formula; case; theory; remark; result
amorphous ternary oxide containing gallium and zinc in a mole ratio of 1 to 5; "Zn atom (bonded to 4 O; 3.33 Å from the defect) at an O vacancy holding one H (charge -1; as H on metal; the missing O was bonded to 1 Ga and 2 Zn; nearest metals Ga at 1.5 Å, Zn at 1.5 Å, Zn at 1.9 Å, Zn at 3.1 Å and Zn at 3.2 Å)"; HSE06 on r2SCAN geometries; "such values missed their lab check; a learned potential made the glass; it may ionize in a larger cell; metals trap two of the electrons, and in HSE06 such forms are almost never as stable as charge +1"; ⁶⁷Zn quadrupole coupling C_Q (eQV_zz/h) -26.5 MHz
amorphous ternary oxide containing indium and zinc in a mole ratio of 1 to 1; "Zn atom (bonded to 3 O; to 4 O without the defect; 1.94 Å from the defect) at an O vacancy with one H 2.0 Å away (charge -1; as H on metal; the missing O was bonded to 1 In and 3 Zn; the metals nearest to the vacant site are In at 1.6 Å, Zn at 1.9 Å, Zn at 2.1 Å, Zn at 2.6 Å and Zn at 3.3 Å)"; LAK on r2SCAN geometries; "such values missed their lab check; a learned potential made the glass; it may ionize in a larger cell; metals trap two of the electrons, and in HSE06 such forms are almost never as stable as charge +1"; ⁶⁷Zn quadrupole coupling C_Q (eQV_zz/h) -30.4 MHz
amorphous In-Ga-Zn oxide (In:Ga:Zn = 2:1:2); Zn atom (bonded to 5 O at 1.96 to 2.20 Å), defect-free, quenched sample 7; r2SCAN with semicore states; "such values missed their lab check; a learned potential made the glass"; ⁶⁷Zn quadrupole coupling C_Q (eQV_zz/h) 10.8 MHz
amorphous Ga-Zn oxide (Ga:Zn = 1:1); "Zn atom (bonded to 4 O; 3.23 Å from the defect) at interstitial H (charge +1; as a hydroxyl; nearest metals Ga at 2.4 Å, Zn at 2.6 Å, Zn at 2.9 Å, Ga at 3.2 Å and Zn at 3.2 Å)"; HSE06 on r2SCAN geometries; "such values missed their lab check; a learned potential made the glass; includes a lasting rearrangement of the glass"; ⁶⁷Zn quadrupole coupling C_Q (eQV_zz/h) -27.4 MHz
amorphous ternary oxide containing gallium and zinc in a mole ratio of 1 to 2; "Zn atom (bonded to 4 O; 2.60 Å from the defect) at interstitial H (charge -1; as a hydroxyl; nearest metals Zn at 2.5 Å, Ga at 2.5 Å, Zn at 2.6 Å, Ga at 2.7 Å and Zn at 2.8 Å)"; HSE06 on r2SCAN geometries; "such values missed their lab check; a learned potential made the glass; it may ionize in a larger cell; metals trap two of the electrons, and in HSE06 such forms are almost never as stable as charge +1"; ⁶⁷Zn quadrupole coupling C_Q (eQV_zz/h) 13.8 MHz
amorphous ternary oxide containing indium and zinc in a mole ratio of 1 to 2; "Zn atom (bonded to 4 O; 3.86 Å from the defect) at an O vacancy (charge 0; the missing O was bonded to 3 Zn; nearest metals Zn at 1.5 Å, Zn at 1.7 Å, Zn at 1.7 Å, Zn at 2.9 Å and Zn at 3.2 Å)"; DFT (r2SCAN); "such values missed their lab check; a learned potential made the glass"; "⁶⁷Zn quadrupole coupling C_Q (eQV_zz/h) 15.6 MHz; EFG tensor asymmetry 0.78"
amorphous In-Ga-Zn-O (In:Ga:Zn = 1:3:6); "Zn atom (bonded to 4 O; 3.27 Å from the defect) at an O vacancy holding one H (charge -1; as H on metal; the missing O was bonded to 1 Ga and 3 Zn; nearest metals Zn at 1.7 Å, Ga at 1.8 Å, Zn at 2.1 Å, Zn at 2.1 Å and Ga at 3.4 Å)"; DFT (r2SCAN); "such values missed their lab check; a learned potential made the glass; it may ionize in a larger cell; metals trap two of the electrons, and in HSE06 such forms are almost never as stable as charge +1"; "⁶⁷Zn quadrupole coupling C_Q (eQV_zz/h) -18.2 MHz; EFG tensor asymmetry 0.75"
amorphous In-Ga-Zn oxide (In:Ga:Zn = 1:4:1); "Zn atom (bonded to 4 O; to 5 O without the defect; 1.99 Å from the defect) at an O vacancy (charge +2; the missing O was bonded to 2 Ga and 1 Zn; nearest metals Zn at 2.0 Å, Ga at 2.3 Å, Ga at 2.6 Å, In at 3.0 Å and Ga at 3.7 Å)"; LAK on r2SCAN geometries; "such values missed their lab check; a learned potential made the glass; includes a lasting rearrangement of the glass"; ⁶⁷Zn quadrupole coupling C_Q (eQV_zz/h) -15.6 MHz